First-principles data

When a tetragonal ZrNi₄P₂(001) slab (P4₂/mnm, No. 136) (8.9 Å thin film) is calculated with r2SCAN+rVV10, the D(E) averaged from about 0.2 eV below to about 0.2 eV above EF is 0.727 states/eV per atom.

We ran DFT-r2SCAN on scandium substituting for silver in tetragonal AgGaTe₂ (I-42d, No. 122) (on 1 of 8 sublattice sites) and found that its lattice constant a is 6.379 Å, its unit-cell parameter c is 12.32 Å, its doped-site bond distance d_avg, averaged over the 4 nearest neighbours is 2.806 Å and its relative change in volume per atom is 2.205 %.

We ran vdW-DF-cx on tin substituting for magnesium in cubic MgZrCo₄ (F-43m, No. 216) (on 1 of 4 sublattice sites) (remark: doubtful: it includes the strain energy of another functional's geometry) and found that its substitution energy E_sub is -0.11 eV.

When a cubic CuAlGe(110) slab (F-43m, No. 216) (8.1 Å thin film) is calculated with DFT-HSE06 (remark: doubtful), the workfunction is 4.43 eV.

We ran DFT-r2SCAN on a neutral hafnium-site vacancy in orthorhombic HfPtPd₂ (Cmcm, No. 63) (32-atom supercell, referenced to the pure elements) and found that its formation energy E_f is 4.81 eV.

We ran DFT-PBEsol on cubic Laves phase PuRu₂ and found that its lattice constant a is 7.394 Å. In the lab, it shows a = 7.474 Å (C15 Cu2Mg type).

When tetragonal RbSn₂Cl₅ (I4/mcm, No. 140) is calculated with DFT-PBEsol, the bulk modulus B is 16 GPa.

We ran mBEEF on a tetragonal K₂MgGeS₄(100) slab (I-42m, No. 121) (11.4 Å thin film) (remark: doubtful: it includes the strain energy of another functional's geometry) and found that its γ_surf is 0.25 J/m².